Computed values

Task: estimate the DLPNO-CCSD(T)/CBS//B3LYP-D4 plus ωB97M-V/SMD solvation with no outer waters and a literature proton hydration energy result for the aqueous equilibrium [ReO3F(H2O)2] ⇌ [ReO3F(OH)]⁻ + H2O + H⁺ (remark: the same calculation in ωB97M-V/SMD missed its lab check; the method's mean absolute error on like measurements is 4.4 log units).
Answer: pKa (25 °C) 0.9

Q: What does DD-PBE0 give for F occupying the oxygen site in amorphous 10:1:1 In-Ga-Zn oxide (O site originally coordinated by three In atoms at 2.09, 2.15 and 2.18 Å) (remark: a learned potential made the glass; not checked against measurements; one site in one model)?
A: The reaction energy ΔE for V_O (charge 0) + ½F2 → filled site (charge +1) with EF at the conduction band minimum (negative if favourable) is -4.51 eV and the reaction energy ΔE for V_O (charge +2) + ½F2 → filled site (charge +1) with EF at the conduction band minimum (negative if favourable) is -4.70 eV.

Task: estimate the rev-vdW-DF2 result for CH3CH2OH adsorbed on Rh(111) with an Cl precoverage of 6.0 nm⁻² (in-plane cell area 1.01 nm²).
Answer: total net Bader charge summed over the adsorbate atoms 0.10 e, adsorbate-induced work function change -0.60 eV and maximum harmonic vibrational wavenumber of the adsorbate 3467 1/cm

Task: estimate the ωB97M-V//ωB97X-D3(BJ) result for the gas-phase dissociation MoCl5(OMe2) → MoCl5 + Me2O (remark: not checked against measurements).
Answer: energy required to break the bond at T = 0 K 0.67 eV

Q: What does r2SCAN ΔSCF give for an O atom (bonded to 2 Zr at 2.05 to 2.10 Å and 1 Hf at 2.10 Å; 2.9 Å from the defect's centre; 3.6 Å into the orthorhombic Hf0.5Zr0.5O2 from the electrode's outer plane that the polarization points away from) at an O vacancy (1.3 Å outside the electrode's outer plane that the polarization points away from) in a stack of orthorhombic Hf0.5Zr0.5O2 between TiN(111) electrodes with 5.6 more O per nm² (remark: atoms' shifts narrowly missed their lab check; one small model of the interface; the oxide has a head-to-head domain wall; the shift's zero is unsure by a few tenths of an eV)?
A: The core-level O 1s binding-energy shift (relative to the mean line 3 to 5.5 Å from the metal in the orthorhombic Hf0.5Zr0.5O2 without the defect) is -0.49 eV.

Q: What does r2SCAN meta-GGA give for chlorine trapped by the cobalt vacancy in CoAl (Pm-3m, No. 221) (remark: not checked against measurements; run without spin, though r2SCAN would give the crystal moments; the small cell strains the interstitial, raising its energy)?
A: The log₁₀ cv for 50% Cl trapping at 100 °C (cv in vacancies per host atom) is -54.0, the log₁₀ cv for 50% Cl trapping at 400 °C (cv in vacancies per host atom) is -30.4 and the log₁₀ cv for 50% Cl trapping at 800 °C (cv in vacancies per host atom) is -19.5.

Q: What does HSE06 on r2SCAN geometries give for an O atom (bonded to 2 In and 1 Ga; 2.92 Å from the defect) at interstitial H (charge -1; as a hydroxyl; nearest metals Zn at 2.5 Å, Ga at 2.8 Å, In at 2.8 Å, In at 3.0 Å and In at 3.0 Å) in In-Ga-Zn oxide (amorphous, 2:1:1 metal atomic ratio) (remark: such values missed their lab check; a learned potential made the glass; it may ionize in a larger cell; metals trap two of the electrons, and in HSE06 such forms are almost never as stable as charge +1)?
A: The C_Q(¹⁷O) is 5.73 MHz.

Q: What does r2SCAN+rVV10 give for the reaction B-N + H2 → B-H + H-N of one molecule with one B-N bond in non-crystalline SiBCN with 8 atom % H (represented by Si28B24N54C8H10) (at one 1.4 Å bond picked as typical, with the attacked B bonded to 2 N and 1 C, and the leaving N to 1 H, 1 B and 1 Si at angles of 120° and 123° to the bond) (remark: the glass is a bond-switching model; this glass's gap and easiest reactions may be those of defects; the attacked bond doesn't fully break)?
A: The zero-point energy (ZPE) contribution to the transition state energy, referenced to the isolated molecule and the empty glass is 0.10 eV and the ZPE correction to ΔE_rxn (relative to the separated gas molecule and glass) is 0.31 eV.

Task: estimate the r2SCAN+rVV10//rev-vdW-DF2 result for the dissociation of adsorbed CH2CHCCH into adsorbed CHCHCCH and H on Ru(10-11) (remark: the same calculation in rev-vdW-DF2 missed its lab check).
Answer: ETS − EIS, with the adsorbed reactant as initial state 0.26 eV and transition-state energy relative to the gas-phase reactant -4.39 eV

Q: What does r2SCAN + a Boltzmann size-effect model give for Ni2Si (Pnma, No. 62) (single-crystalline, (111) top surface, I ∥ [1-10], specularity parameter p = 0 at all surfaces) (remark: not checked against measurements; its bulk resistivity comes from a calculation that missed its lab check)?
A: The resistivity of a 5 nm wide square wire at 295 K is 39.1 micro-ohm cm, the resistivity of a 10 nm wide square wire at 295 K is 27.8 micro-ohm cm and the resistivity of a 20 nm wide square wire at 295 K is 22.1 micro-ohm cm.

Q: What does DD-r2SCAN give for the hydrogen-hydrogen pair (H_i–H_i) in monoclinic HfO2 (net spin moment: 1 μB for charge +1, 0 μB for charge 0, metastable defect configuration for charge 0) (remark: one charge is never the lowest (negative U))?
A: The (1+/0) CTL above the VBM is 6.01 eV and the (1+/0) CTL below the CBM is 0.57 eV.

Task: estimate the r2SCAN meta-GGA result for an In atom (bonded to 5 O; to 6 O without the defect; 2.53 Å from the defect) at an O vacancy holding one H (charge +1; as H on metal; the missing O was bonded to 3 In and 1 Zn; nearest metals Zn at 2.0 Å, In at 2.2 Å, In at 2.5 Å, In at 2.5 Å and In at 3.6 Å) in In-Ga-Zn oxide (amorphous, 3:1:2 metal atomic ratio) (remark: not checked against measurements; a learned potential made the glass; without the cell's charged background, about 0.2 eV higher per unit of positive charge; with the core hole its sign may differ).
Answer: ΔEB(In 1s, initial state) with respect to the pristine-film In average 0.00 eV and ΔEB(In 1s, initial state) with respect to the same site in the defect-free cell 0.48 eV